DFT results

Q: What does r²SCAN+rVV10 give for strontium chromium oxide (SrCrO4) (I4_1/a)?
A: The calculated E_gap is 2.69 eV.
Experiment gives SrCrO4 (P21/c) a band gap of 2.44 eV.